formula; symmetry; case; method; remark; result
2H-LiNbS2; P63/mmc; -; an independent-particle absorption spectrum (r²SCAN+rVV10, shifted to HSE06's gap); by direct transitions alone, 0.85 eV above the indirect gap; photon energy at α = 1 × 10⁴ cm⁻¹ 1.99 eV
Hg8Sb3O4F15; P-1, #2; gap: G0W0, wavelength: 589, thickness: 500; r²SCAN with independent particles and G0W0's gap, where absorption reaches 1 per μm; by direct transitions alone, 0.11 eV above the indirect gap; photon energy at α = 1 × 10⁴ cm⁻¹ 4.20 eV
sodium zinc selenide Na2ZnSe2; Ibam, #72; -; r²SCAN+rVV10 with independent particles and HSE06's gap, where absorption reaches 1 per μm; -; photon energy at α = 1 × 10⁴ cm⁻¹ 2.98 eV
potassium sodium arsenide KNa2As; Fm-3m, #225; -; an independent-particle absorption spectrum (r²SCAN, shifted to HSE06's gap); -; "photon energy at α = 1 × 10⁴ cm⁻¹ 1.28 eV; independent-particle electronic dielectric constant 6.71; polarization-dependent absorption edge shift 0.00 eV; computed energy of the absorption threshold above the fundamental gap 0.04 eV"